First-principles data

Calculations on a neutral Se-on-Mo antisite (next to 5 S and 1 Se) in W2Mo2S5Se3 (Pm) (24-atom cell, from the pure elements) with SevenNet-0+D3(BJ) (machine-learned potential) yield an E_form of 4.18 eV.
Calculations on Zn substituting for Ag in Ag2O (P42/nnm) (under -0.8% of biaxial strain in the (001) plane, 1 in 16) with PBEsol yield a lattice constant a of 4.671 angstrom, a unit-cell parameter c of 4.658 angstrom, an average distance from the dopant site to its 2 nearest neighbors of 1.823 angstrom and a relative variation of the volume per atom of -3.252 %.
Calculations on ZnHgTe₂ (P-4m2) with PBEsol yield a density of 6.996 g/cc, a nearest-neighbor distance averaged over all atoms of 2.681 angstrom, an average distance from Hg to its 4 nearest neighbors of 2.800 angstrom and an average distance from Zn to its 4 nearest neighbors of 2.641 angstrom.
Calculations on Li₃NbS₄ (P-43m) with PBEsol yield a v_L (polycrystal) of 3.317 km s⁻¹, an isotropic aggregate V_S of 1.867 km s⁻¹ and a Debye characteristic temperature from elastic data of 204.8 K.
With PBE+D3(BJ), we obtain for an isolated sheet of Ga₃SeS₂ (C2/m) (1 ML) a ΔH_f of -0.62 eV/atom.
Calculations on the neutral point defect V_Ti (site 2 of 2) in ZrTi₃O₈ (C222) (supercell of 36 atoms) with HSE06 (remark: doubtful) yield a total magnetic moment per cell of 4 μB.
Calculations on an isolated sheet of CrPS₄ (C2/m) (2-layer) with r2SCAN+rVV10 yield a magnetic moment per atom of 0.50 μ_B/atom.
With PBE+D3, we obtain for GaAl₂AsP₂ (Imm2) a G_H of 44.96 GPa, a Young's modulus (Voigt–Reuss–Hill average) of 113.5 GPa and an energy of mixing ΔE_mix (reference states: GaAl₂P₃ and GaAl₂As₃, both in space group Imm2) of -0.095 meV per atom.
With PBE, we obtain for the neutral point defect V_O (site 1 of 2) in LuSi₂TaO₈ (I-4) (24-atom supercell, referenced to the pure elements) an E_form of 5.33 eV.
With MACE-MPA-0 (machine-learned potential), we obtain for the neutral point defect V_O (site 5 of 8) in Sn₄Si₃GeO₁₆ (Imm2) (24-atom supercell, referenced to the pure elements) an E_form of 4.08 eV.
Calculations on a thin (100)-oriented layer of TiSi (thickness ≈ 7 Å) with PBEsol yield a lattice constant a of 3.787 angstrom, a b-axis length of 4.135 angstrom, a nearest-neighbor distance averaged over all atoms of 2.615 angstrom and a z_max − z_min of the atomic positions of 5.463 angstrom.
Calculations on a (001)-oriented PaC₂ surface (I4/mmm) (film thickness 9.1 Å) with r2SCAN yield a workfunction of 4.36 eV.
With PBE, we obtain for a (11-20)-oriented NiAgAl₂ surface (R3m) (film thickness 5.7 Å) (remark: doubtful) a density of states within about 0.2 eV of the Fermi energy of 0.633 states/eV per atom.
Calculations on TaNbW2S5O3 (Cm) with r2SCAN yield a density of states within about 0.4 eV of the Fermi energy of 0.332 states/eV per atom and an energy of mixing ΔE_mix (reference states: TaNbW₂O₈ and TaNbW₂S₈, both in space group Cmm2) of 126.8 meV per atom.
With PBE, we obtain for the point defect In_Mg in MgB₂TiO₆ (R-3) (1 of 4 replaced) a lattice constant a of 4.712 angstrom, a unit-cell parameter c of 14.93 angstrom, an average distance from the dopant site to its 6 nearest neighbors of 2.196 angstrom and a relative variation of the volume per atom of 2.367 %.
Calculations on an isolated sheet of Sb₄S₃Se₃ with rVV10 yield a ΔH_f of -0.25 eV/atom.
With PET-OMat-S (machine-learned potential), we obtain for the neutral point defect Cdᵢ in Cd₇S₅Se₂ (R3m) (42-atom supercell, referenced to the pure elements) an E_form of 2.04 eV.
Calculations on Ga3Te2Se (C2/m) with LDA yield a ΔH_f of -0.40 eV/atom.
Calculations on an isolated sheet of InS (P6₃/mmc) (2-layer) with r2SCAN+D3(BJ) yield a hole eff. mass (directional harmonic avg.) of 4.877 m_0.
Calculations on SnSi₄C (P3m1) (biaxially strained by -1.6% in the ordered crystal's own (0001) plane) with PBEsol yield a lattice constant a of 3.613 angstrom and a unit-cell parameter c of 9.577 angstrom.
With r2SCAN+D3(BJ), we obtain for the neutral point defect V_As (site 5 of 5) in Ga₆PAs₅ (P3m1) (36-atom supercell, referenced to the pure elements) (remark: doubtful: it includes the strain energy of another functional's geometry) an E_form of 3.75 eV.
Calculations on Ta₂TiVSe₈ (C2/m) with PBEsol yield a density of states within about 0.4 eV of the Fermi energy of 0.553 states/eV per atom, a spin polarisation near the Fermi level of 29.29 % and a largest local spin magnetic moment μ_spin of 1.388 μB.
With PBE, we obtain for IrCoGeSi (P2₁) a ΔH_f of -0.35 eV/atom.
Calculations on the neutral point defect V_N (next to 3 Si) in Ge₃Si₃N₈ (P-6) (28-atom supercell, referenced to the pure elements) with PBEsol (remark: doubtful) yield an E_form of 5.70 eV.